Calculated properties

Formula; Symmetry; System; Method; Remark; Result
Ru3Pt5; P4/mmm; (110) surface, 5.8 Å film; PBEsol; -; surface energy 2.66 J/m²
AgGa7; #225; neutral H_i, 32 atoms per supercell; r2SCAN; doubtful; density of states within about 0.4 eV of the Fermi level 0.354 states/eV per atom
SbTeSe; #2; -; r2SCAN; doubtful; "shear modulus (Hill average) 10.57 GPa; Young's modulus (Hill average) 26.80 GPa; Poisson's ratio (Hill average) 0.267; longitudinal speed of sound in a polycrystal 2.415 km/s; transverse speed of sound in a polycrystal 1.361 km/s; elastic Debye temperature 142.2 K"
CaAg2Ga2; #139; Sn_Ga, 1/18 substitution; HSE06; -; substitution energy 0.02 eV